First-principles data

TiGe3 (Cmcm) by DFT-PBEsol -> density of states within about 0.2 eV of the Fermi level 0.379 states/eV per atom, shear modulus (Hill average) 67.59 GPa, Young's modulus (Hill average) 167.6 GPa, Poisson's ratio (Hill average) 0.240, longitudinal speed of sound in a polycrystal 5.420 km/s, transverse speed of sound in a polycrystal 3.171 km/s
Ba2IrO4 (I4/mmm), (100)-plane biaxial strain: +1.6%, cell clamped out of plane by DFT-PBEsol -> density of states within about 0.2 eV of the Fermi level 0.533 states/eV per atom, energy relative to the unstrained cell 6.410 meV/atom, mean in-plane stress, positive in tension 4.008 GPa
YNi2 (Fd-3m) by optPBE-vdW -> density of states within about 0.2 eV of the Fermi level 0.526 states/eV per atom
Ni4Co2AuIn3 (Pm) by DFT (LDA) -> density of states within about 0.2 eV of the Fermi level 1.212 states/eV per atom, spin polarisation near the Fermi level -54.17 %, largest spin moment on one atom 1.652 μB
MgSc4Ag2Zn (R-3m) by PBEsol+SOC -> density of states within about 0.2 eV of the Fermi level 1.077 states/eV per atom
Cu3In (Pmmn) by hybrid DFT (HSE06) -> density of states within about 0.2 eV of the Fermi level 0.282 states/eV per atom
L12 YPd3 by WC -> density of states within about 0.2 eV of the Fermi level 0.545 states/eV per atom, mean Fermi velocity 4.203 10⁵ m/s
V2MoSn (Ama2), (010) in-plane biaxial strain of +1.5% by BEEF-vdW (remark: doubtful: the average over energy may be far from the value at the Fermi level itself, and can even change the other way) -> density of states within about 0.2 eV of the Fermi level 0.681 states/eV per atom
DyAuPd4 (F-43m) by rev-vdW-DF2+U+SOC -> density of states within about 0.2 eV of the Fermi level 0.608 states/eV per atom, largest spin moment on one atom 4.886 μB, largest orbital moment on one atom, in size 2.143 μB
Hf6FeGa2 (P-62m), at 8 GPa by DFT (r2SCAN) -> density of states within about 0.2 eV of the Fermi level 0.938 states/eV per atom
ScNb3C2P2 (P3m1), +0.5% [1-100] uniaxial strain by r²SCAN+D3(BJ) -> density of states within about 0.2 eV of the Fermi level 0.221 states/eV per atom
FeNi2Ga (P4/mmm), at a pressure of 7.5 GPa by DFT (r2SCAN) -> density of states within about 0.2 eV of the Fermi level 0.523 states/eV per atom, mean Fermi velocity 3.632 10⁵ m/s, spin polarisation near the Fermi level -33.70 %, largest spin moment on one atom 2.913 μB
LaFe2Ga (P6_3/mmc), keeping the LaFe2Si lattice by WC -> density of states within about 0.2 eV of the Fermi level 0.973 states/eV per atom, spin polarisation near the Fermi level -34.15 %, largest spin moment on one atom 1.821 μB
YSe (P63mc) by DFT-PBEsol -> density of states within about 0.2 eV of the Fermi level 1.720 states/eV per atom, mean Fermi velocity 1.651 10⁵ m/s, energy relative to the rocksalt structure 582.6 meV/atom
NiAu3In (I4mm), at a pressure of 10 GPa by DFT (r2SCAN) -> density of states within about 0.2 eV of the Fermi level 0.453 states/eV per atom
Hf2VSe4Te2 (C2/m), at a pressure of 6 GPa by DFT (LDA) -> density of states within about 0.2 eV of the Fermi level 0.533 states/eV per atom, spin polarisation near the Fermi level 60.27 %, largest spin moment on one atom 1.478 μB